Simulation summary

Ho2O2Sb (space group I4/mmm, no. 139) / MACE-MPA-0 (machine-learned potential) / ΔE_f: -2.85 eV atom⁻¹
Bi3La4SbY4 (space group I4mm, no. 107) / optB88-vdW (remark: doubtful: it includes the strain energy of another functional's geometry) / ΔE_f: -0.76 eV atom⁻¹
Cd2Hg4S3Se3 (space group P1, no. 1) / SOGGA11 / ΔE_f: -0.34 eV atom⁻¹
C3Ti2W2 (space group C2/m, no. 12) / MACE-MPA-0 (machine-learned potential) / ΔE_f: -0.56 eV atom⁻¹
CHf2Sb (space group P63/mmc, no. 194) / r2SCAN+SOC (remark: doubtful: it includes the strain energy of another functional's geometry) / ΔE_f: -0.86 eV atom⁻¹
Au10PdW2Zn3 (space group Amm2, no. 38) / TM (remark: doubtful: it includes the strain energy of another functional's geometry) / ΔE_f: 0.15 eV atom⁻¹
SSe4Sn2TeZr (space group Cm, no. 8) / r2SCAN+D3(BJ) / ΔE_f: -0.72 eV atom⁻¹
Fe9S4Se4 (space group I4/mmm, no. 139) / DFT (PBEsol) (remark: doubtful) / ΔE_f: -0.35 eV atom⁻¹
Ba2Sr2TiCoO8 (space group Amm2) / SOGGA (remark: doubtful: it includes the strain energy of another functional's geometry) / ΔE_f: -2.58 eV atom⁻¹
AsGaInN (space group Cm, no. 8) / DFT (PBEsol) / ΔE_f: 0.03 eV atom⁻¹
CuLi2Sn2 (space group I41/amd, no. 141) / PET-OMat-S (machine-learned potential) / ΔE_f: -0.31 eV atom⁻¹
ordered Cd0.75Hg0.25Te (space group Amm2, no. 38) / r2SCAN meta-GGA / ΔE_f: -0.43 eV atom⁻¹
HgMg6Se6Te2Zn (space group Cm, no. 8) / PET-OMAD-S (machine-learned potential) / ΔE_f: -0.94 eV atom⁻¹
Cd3SeTe2 (space group Cc, no. 9) / SOGGA (remark: doubtful: it includes the strain energy of another functional's geometry) / ΔE_f: -0.38 eV atom⁻¹
Co2NiSi5V (space group P3m1, no. 156) / BEEF-vdW (remark: doubtful: it includes the strain energy of another functional's geometry) / ΔE_f: -0.36 eV atom⁻¹
CaO4SnZn2 (space group Pmm2, no. 25) / r2SCAN meta-GGA / ΔE_f: -1.83 eV atom⁻¹